Hf2O6Ti [P42/mnm], (001) face, 18.7 Å film | DFT-HSE06 | electron affinity (EA) 1.52 eV
Br2Sn [P-3m1], 2D sheet, 4 layers | DFT-HSE06 | electron affinity (EA) 4.08 eV
Ag2GeS2Se [Cmc21], (100) face, 5.9 Å film | r2SCAN+D3(BJ) | electron affinity (EA) 3.96 eV
Al2BiSb, (110)-oriented film, about 9 Å thick | DFT-r2SCAN | electron affinity (EA) 3.94 eV
δ-O12Y4Zr3, (10-11) face, 9.6 Å film | DFT-PBEsol | electron affinity (EA) 1.73 eV
Ga2O7V2 [C2/m], (010) face, 12.8 Å film | DFT-HSE06 (remark: doubtful) | electron affinity (EA) 4.44 eV
AuSbSnTe3 [P21/m], (010) face, 8.6 Å film | mTASK | electron affinity (EA) 3.55 eV
Na2O4U [Pbam], (100) face, 8.5 Å film | r2SCAN+D3(BJ) | electron affinity (EA) 4.19 eV
α-Ga2O3 [R-3c], (11-20) face, 7.5 Å film | DFT (LDA) | electron affinity (EA) 5.88 eV [lab value: Ga2O3 (C2/m): electron affinity 4 eV]
BaO3Sr2 [Immm], (100) face, 3.7 Å film | DFT-HSE06 | electron affinity (EA) 0.98 eV
LaSe2 [P21/c], (001) surface, 16.8 Å film | DFT-r2SCAN | electron affinity (EA) 3.61 eV
BiCoO3 [Pnma], (001) surface, 10.6 Å film | DFT-r2SCAN | electron affinity (EA) 4.08 eV